transition-state theory on optB88-vdW//r2SCAN+rVV10 (no better than guessing on published processes) predicts that the initial uptake of (cyclopentadienyl)tris(dimethylamido)hafnium after the inhibitor butylphosphonic acid (100 Pa; a layer with a one-molecule gap in each cell wherever it stays) on Ru(0001) (clean) vs. a-HfO2 (6.7 OH nm⁻²) (P_prec = 10 Pa) (remark: r2SCAN+rVV10 missed its lab check on sticking probabilities; first steps on ideal surfaces, not a film's selectivity; one patch of a glass that a learned potential made; this approach missed its lab check on selectivity; uptake on HfO2 is rough; uptake on Ru(0001) is rough) has a log10 of the uptake rate ratio of Ru(0001) to HfO2 at 150 °C of -25.7 and a log10 of the uptake rate ratio of Ru(0001) to HfO2 at 250 °C of -22.7.